DFT results

Within r2SCAN, FeCo2Ge2 in Pmma is found to have an average volume per atom of 13 Å3/atom.
C4H16Cl4CuN2O2 in C2/c was studied in r²SCAN+rVV10, where its magnitude of CQ(Cu) equals 79.1 MHz, its highest pure quadrupole resonance frequency of copper equals 39.5 MHz, its EFG Vzz (O) equals -14.3 ×10²¹ V/m², its O-site field-gradient asymmetry parameter equals 0.81, its magnitude of CQ(O) equals 8.84 MHz and its highest pure quadrupole resonance frequency of oxygen equals 2.41 MHz.
Within r²SCAN+rVV10, C18H18N6O12 in P-1 is found to have a heat of formation of -0.3 eV/atom.
ScZr6In in P4/mmm was studied in r2SCAN, where its magnitude of CQ(In) equals 68.6 MHz and its highest pure quadrupole resonance frequency of indium equals 11.4 MHz.
Ag2CuRhO4 in P2/m was studied in r²SCAN+U, where its spin polarization P at the Fermi energy equals 96 %.
Within r2SCAN, Ti2MnFeIr2Ga2 in P-4m2 is found to have a site-projected magnetic moment of Ti of -0.12 μB and a site-projected magnetic moment of Mn of 3.65 μB.
Within HSE06, Cs2CaGeCl6 in Fm-3m is found to have a calculated smallest valence-to-conduction band separation at the same k-point of 4.71 eV and a calculated Eg^SOC of 4.69 eV.
Within HSE06, NdOsO4 in Pna21 (remark: 4f levels left out) is found to have a calculated band gap Eg of 2.1 eV.
Within r2SCAN, BaRh2SnP in I4mm is found to have a Sn 5p orbital occupancy per atom of 3.0, a barycentre of the filled part of the Sn 5p band referenced to the Fermi energy of -2.85 eV, a P 3p orbital occupancy per atom of 3.7 and a barycentre of the filled part of the P 3p band referenced to the Fermi energy of -4.54 eV.
Sc6Rh2Au in Immm was studied in r2SCAN, where its ρλ along the worst axis equals 46.9 ×10⁻¹⁶ Ω m².
Na4MgGe2Se6 in C2 was studied in r2SCAN, where its average volume per atom equals 24 Å3/atom.
Within r2SCAN, Zr4Zn3 in I4/mmm is found to have a ρλ along the worst axis of 37.4 ×10⁻¹⁶ Ω m² and a current spin polarisation P of 2 %.